- NbLiO3 in R3m, rhombohedral: r²SCAN ⟨V_Bader⟩(Li) 4.0 Å³, ⟨V_Bader⟩(Nb) 9.2 Å³, ⟨V_Bader⟩(O) 16.2 Å³
- CuPtLa2Si4 in Amm2, orthorhombic: r²SCAN ⟨V_Bader⟩(La) 21.2 Å³, ⟨V_Bader⟩(Pt) 24.1 Å³, ⟨V_Bader⟩(Cu) 15.0 Å³, ⟨V_Bader⟩(Si) 18.1 Å³
- Ga2Ta5Si in I4/mcm, tetragonal: r²SCAN ⟨V_Bader⟩(Ta) 16.2 Å³, ⟨V_Bader⟩(Ga) 15.7 Å³, ⟨V_Bader⟩(Si) 18.5 Å³
- AuAg6Pt in P4/mmm, tetragonal: r²SCAN ⟨V_Bader⟩(Pt) 19.6 Å³, ⟨V_Bader⟩(Ag) 16.0 Å³, ⟨V_Bader⟩(Au) 19.7 Å³
- LaMgPd2Si2 in P-3m1: r²SCAN ⟨V_Bader⟩(La) 22.7 Å³, ⟨V_Bader⟩(Mg) 5.3 Å³, ⟨V_Bader⟩(Pd) 22.5 Å³, ⟨V_Bader⟩(Si) 19.8 Å³
- Cs2Ni(NO3)4 in P-1: r2SCAN+U ⟨V_Bader⟩(Cs) 36.5 Å³, ⟨V_Bader⟩(Ni) 9.5 Å³, ⟨V_Bader⟩(N) 5.9 Å³, ⟨V_Bader⟩(O) 16.0 Å³
- Zr2Au3Al in Fmmm: r²SCAN ⟨V_Bader⟩(Zr) 14.6 Å³, ⟨V_Bader⟩(Au) 23.7 Å³, ⟨V_Bader⟩(Al) 9.3 Å³
- FeMg3La4 in P4/mmm, tetragonal: r²SCAN ⟨V_Bader⟩(La) 30.6 Å³, ⟨V_Bader⟩(Mg) 29.0 Å³, ⟨V_Bader⟩(Fe) 29.2 Å³